DFT results

[DFT (r2SCAN)] Lu3LiAl2 in P4/mmm: energy of formation = -0.27 eV/atom